{"compound": "YCuAl2", "space_group": "C2/m", "system": "point defect Ta_Y (20-fold site), on 1 of 9 sublattice sites", "method": "PET-MAD-S 1.6 (machine-learned potential)", "substitution energy [eV]": 3.14}
{"compound": "Mn2FeSn3", "space_group": "Cmmm", "system": "point defect Zn_Sn (site 1 of 2), on 1 of 18 sublattice sites", "method": "LDA", "remark": "doubtful: it includes the strain energy of another functional's geometry", "substitution energy [eV]": 1.04}